Computed values

r²SCAN gives rhombohedral Zn2Be2MgS5 (space group No. 160) (-2% biaxial strain in the (10-10) plane) a directional harmonic mean hole mass ⟨1/m_h*⟩⁻¹ of 0.572 m0, a ΔE vs. the undeformed cell of 7.367 meV/atom and an average in-plane stress (tensile positive) of -3.254 GPa. rSCAN predicts that orthorhombic SrB2S4 (space group No. 66) (remark: doubtful) has a directional harmonic mean hole mass ⟨1/m_h*⟩⁻¹ of 0.689 m0. r²SCAN+D3(BJ) predicts that monoclinic C7H8S (space group No. 4) has a directional harmonic mean hole mass ⟨1/m_h*⟩⁻¹ of 5.152 m0. r²SCAN+rVV10 gives monoclinic Ge5Se2I6 (space group No. 12) a directional harmonic mean hole mass ⟨1/m_h*⟩⁻¹ of 0.664 m0. r²SCAN gives orthorhombic Al3BN4 (space group No. 44) (remark: doubtful) a directional harmonic mean hole mass ⟨1/m_h*⟩⁻¹ of 1.003 m0. SCAN predicts that tetragonal Rb2CsPO4 (space group No. 121) (remark: doubtful) has a directional harmonic mean hole mass ⟨1/m_h*⟩⁻¹ of 4.810 m0. PBEsol+D3 gives monoclinic HgN4H8Cl2 (space group No. 12) (remark: doubtful) a directional harmonic mean hole mass ⟨1/m_h*⟩⁻¹ of 2.005 m0. GGA-PBEsol predicts that rock-salt calcium sulfide (space group No. 225) has a directional harmonic mean hole mass ⟨1/m_h*⟩⁻¹ of 0.477 m0. BEEF-vdW gives Sr2SiO4 (space group I4/mmm) a directional harmonic mean hole mass ⟨1/m_h*⟩⁻¹ of 1.253 m0, an arithmetic mean of the Voigt and Reuss shear moduli of 76.51 GPa, a polycrystalline Young's modulus (Hill) of 189.5 GPa, an elastic constant C11 of 194.7 GPa and an elastic constant C12 of 81.82 GPa. GGA-PBEsol gives rhombohedral Mo2PbIn2O8 (space group No. 166) a directional harmonic mean hole mass ⟨1/m_h*⟩⁻¹ of 1.466 m0. HSE06 gives triclinic C12H36Cl12O6S6Tc3 (space group No. 2) (remark: doubtful) a directional harmonic mean hole mass ⟨1/m_h*⟩⁻¹ of 4.861 m0. LDA predicts that monoclinic Ta2Te8ICl (space group No. 5) has a directional harmonic mean hole mass ⟨1/m_h*⟩⁻¹ of 0.574 m0. MN12-SX gives Pb2I3Br (space group P-3m1) (on the lattice of Ba2I3Br) (remark: doubtful) a directional harmonic mean hole mass ⟨1/m_h*⟩⁻¹ of 1.652 m0. PBEsol+D3(BJ) predicts that orthorhombic CdCu2SiTe4 (space group No. 40) (+6.75% shear strain between [100] and [010]) has a directional harmonic mean hole mass ⟨1/m_h*⟩⁻¹ of 0.163 m0. r²SCAN+rVV10 gives tetragonal C4H12Cl2CoN20 (space group No. 104) (at 16 GPa) (remark: doubtful) a directional harmonic mean hole mass ⟨1/m_h*⟩⁻¹ of 0.984 m0. vdW-DF predicts that CaSbAsO6 (space group P312) (remark: doubtful) has a directional harmonic mean hole mass ⟨1/m_h*⟩⁻¹ of 3.735 m0.